Q: What does r2SCAN+rVV10 with HSE06 band edges give for triclinic In4Sn3O12 (001) on top of rhombohedral KLaTe2 (0001)?
A: The valence offset (film less substrate) is -2.93 eV and the conduction offset (film less substrate) is -2.11 eV.

Task: estimate the r2SCAN with HSE06 band edges result for SrGe on 3C-SiC(110) (remark: this method failed its lab check).
Answer: electron barrier 0.67 eV and hole barrier 1.56 eV

Task: estimate the r2SCAN+rVV10 result for Pm-3m HfRu(110) on Fd-3m Ge(110) (remark: this method failed a lab check: work of separation).
Answer: work of separation 3.31 J/m²

Task: estimate the r2SCAN with HSE06 band edges result for YNi3 on Ge (100) (remark: this method failed its lab check).
Answer: electron barrier 0.14 eV and hole barrier 0.51 eV

Task: estimate the r2SCAN+rVV10 result for rhombohedral Bi (0001) on cubic TiIr3 (100).
Answer: work of separation 2.58 J/m², shortest distance across 2.82 Å and contact potential -0.96 eV

Task: estimate the r2SCAN result for NbY on a-Al2O3 (remark: a learned potential made the glass).
Answer: work function of the parted electrode 2.908 eV and unrelaxed work of separation 3.762 J/m²

Q: What does r2SCAN with HSE06 band edges give for ErAu2 on β-Ga2O3 (100) (remark: this method failed its lab check; 4f levels left out)?
A: The electron barrier is 0.09 eV and the hole barrier is 4.10 eV.

Task: estimate the r2SCAN result for crystalline V3WN4 on a-HfO2, with 2 interfacial O atoms per nm² (remark: a learned potential made the glass).
Answer: work function of the parted electrode 4.842 eV and unrelaxed work of separation 2.977 J/m²